Task: estimate the r2SCAN+rVV10 result for the band of the bend of CH bonded to two C and Hf (mixed with the C-C stretch of CH bonded to two C and Hf; the 4th highest in wavenumber of 6 such; 4 modes per cell) at the reacting site after the step O-H* + HfCp2Cl2 → O-Hf(C5H5)2Cl* + HCl on SiO2(101) (α-cristobalite, 4.9 single silanols/nm²) (lateral cell size 1.6 nm²) (remark: not checked against measurements; the product may have lower forms).
Answer: IIR per cell (E ⊥ surface) 13 km/mol

Task: estimate the r2SCAN+rVV10 result for the band of the antisymmetric deformation of CH3 bonded to Al (2 modes per cell) at the reacting site after the step AlMe2* → AlMe* + Me* (earlier: AlMe3 monomer dissociates at its bond to Me) on bare amorphous InGaZnO4 (lateral cell size 1.2 nm²) (remark: not checked against measurements; one small patch, and a learned potential made the glass; the product may have lower forms).
Answer: IIR per cell (E ⊥ surface) 2.3 km/mol

Q: What does DFT (PBEsol) give for the band of the symmetric Mo-F stretch of F bonded to Mo (one mode per cell) at the reacting site before the step O-MoF5* + H2O → O-MoF4(OH)* + HF (earlier: MoF6 binds at O-H and loses F as HF) on hydroxylated m-HfO2(-111) with 2.3 terminal and 2.3 bridging OH groups per nm² (lateral cell size 1.3 nm²) (remark: not checked against measurements; other bonds also changed, which the equation doesn't show; rough, from few k-points)?
A: The IR intensity per cell summed over both in-plane directions is 84 km/mol.

Task: estimate the r2SCAN+rVV10 result for the band of the bend of CH bonded to two C and Mo (the 6th highest in wavenumber of 6 such; 2 modes per cell) at the reacting site after the step aniline → NHPh* + H* (aniline dissociates at a bond to H) on bare Mo(110) (1.1 nm² cell) (remark: not checked against measurements; the product may have lower forms).
Answer: IIR per cell (E ⊥ surface) 6.5 km/mol

Task: estimate the r2SCAN+rVV10 result for the band of the symmetric N-H stretch of weakly hydrogen-bonded NH2 bonded to Hf and Si (one mode per cell) at the reacting site before the step N-Hf(NH2)(NMe2)2* + NH3 → N-Hf(NH2)2(NMe2)* + HNMe2 (earlier: Hf(NMe2)4 binds at N-H and loses NMe2 as HNMe2, then NH3 replaces the grafted group's NMe2 with NH2, releasing HNMe2) on β-Si3N4(0001) functionalized with NH2 at 6.0/nm² and NH at 6.0/nm² (lateral cell size 1.5 nm²) (remark: not checked against measurements).
Answer: IIR per cell (E ⊥ surface) 0.0 km/mol

Q: What does DFT (PBEsol) give for the band of the Ge-B stretch of BH2 bonded to two Ge (the lower in wavenumber of 2 such; one mode per cell) at the reacting site after the step BH3(g) + H* → BH2* + H2(g) (at a surface Ge atom next to Ge) on H-terminated Si(001)-(2×1) (lateral cell size 2.4 nm²) (remark: not checked against measurements; the product may have lower forms)?
A: The IIR per cell (E ⊥ surface) is 0.0 km/mol.

Q: What does r2SCAN+rVV10 give for the band of the N-C stretch of CH3 bonded to N (mixed with the C-C stretch of CH3 bonded to C; rock of CH3 bonded to C; one mode per cell) at the reacting site after the step Ge-H* + Hf(NEtMe)4 → Ge-NEtMe* + HfH(NEtMe)3 on H-terminated Ge(100)-(2×1) (one H per dimer atom) (lateral cell size 1.3 nm²) (remark: not checked against measurements; the product may have lower forms)?
A: The IIR per cell (E ⊥ surface) is 10 km/mol.